{"formula": "amorphous HfO2 with 6.7 OH per nm²", "case": "reaction O-H* + Hf(OiPr)4 → O-Hf(OiPr)3* + iPrOH (Hf(OiPr)4 = tetraisopropoxohafnium) at a full inhibitor layer of (dimethylamino)trimethylsilane (bound by SiMe3(NMe2) + H* → SiC3H9* + C2H7N; 2.5 per nm²), less one molecule per cell,, 1.19 nm² cell, gas at 10 Pa", "xc": "transition-state theory on optB88-vdW//r²SCAN+rVV10", "remark": "not checked against measurements; one patch of a glass that a learned potential made; with estimated vibrations", "decadic logarithm of the rate coefficient in s⁻¹ for reaction out of the adsorbed state at 250 °C": 8.2}